Calculated properties

the CsVSe2 (001) surface (space group #15) (8.0 Å film) was studied in HSE06, where its electron affinity equals 3.33 eV.

A (101)-oriented film of CdO (about 10 Å thick) was studied in r²SCAN, where its electron affinity equals 4.74 eV.

An atomically thin sheet of Ga2TeS (space group #186) (4 layers) was studied in HISS+SOC (remark: doubtful), where its electron affinity equals 3.46 eV.

An atomically thin sheet of ZrSnS2Se2 (space group #31) (2 layers) was studied in MS-B86bl (remark: doubtful), where its electron affinity equals 5.93 eV.

Within LDA, the CsNa2Bi (10-11) surface (space group #164) (8.9 Å film) is found to have an electron affinity of 2.73 eV.

An atomically thin sheet of BSe (space group #164) (3 layers) was studied in r2SCAN+D3(BJ), where its electron affinity equals 2.80 eV.

the half-Heusler LiMgN (110) surface (3.5 Å film) was studied in TASK, where its electron affinity equals 0.74 eV.

the K4ZnSb2 (11-20) surface (space group #166) (14.8 Å film) was studied in r²SCAN, where its electron affinity equals 2.21 eV.

The (100) surface of In2Al3Sb5 (space group I-4m2) (8.9 Å film) was studied in HSE06, where its electron affinity equals 3.84 eV.

Within HISS+SOC, the MgSbSe2I (010) surface (space group #12) (8.1 Å film) is found to have an electron affinity of 3.88 eV.

the Ag2CdI4 (101) surface (space group #121) (5.7 Å film) was studied in HISS, where its electron affinity equals 3.09 eV.

Within r²SCAN, the CsPbTlBr6 (11-20) surface (space group #149) (7.5 Å film) is found to have an electron affinity of 4.76 eV.

The (010) surface of HfPdSi (space group P21/m) (3.9 Å film) was studied in HSE12s, where its electron affinity equals 4.30 eV.

the RbAgF2 (10-10) surface (space group #166) (3.5 Å film) was studied in r²SCAN, where its electron affinity equals 2.48 eV.

Within HSE06, the InGaAlP3 (110) surface (space group #36) (7.7 Å film) is found to have an electron affinity of 3.46 eV.

The (010) surface of MgSnZn2O4 (space group Cm) (6.7 Å film) was studied in SG4, where its electron affinity equals 2.32 eV.

The (100) surface of Sr2MgSb2 (space group Cmc21) (7.1 Å film) was studied in HISS, where its electron affinity equals 3.24 eV.

the Cu2CdSiS3Se (010) surface (space group #8) (3.9 Å film) was studied in r2SCAN+D3(BJ)-ATM, where its electron affinity equals 3.92 eV.

the BiSO3F (010) surface (space group #11) (14.2 Å film) was studied in PBEsol, where its electron affinity equals 3.33 eV.

Within PBEsol, the (100) surface of BeGeN2 (space group Pna21) (5.1 Å film) is found to have an electron affinity of 3.60 eV.

the SrAl2TiO6 (100) surface (space group #15) (7.8 Å film) was studied in AM05, where its electron affinity equals 2.25 eV.

Within GAM, an atomically thin sheet of BiSb2GaSe6 (remark: doubtful) is found to have an electron affinity of 4.54 eV.

Within r2SCAN+D3(BJ), an atomically thin sheet of Bi3Sb3S2Te7 (space group #1) (1 layer) (remark: doubtful) is found to have an electron affinity of 4.14 eV.

the CdGaSbSe (11-20) surface (space group #160) (19.4 Å film) was studied in HISS+SOC, where its electron affinity equals 3.86 eV.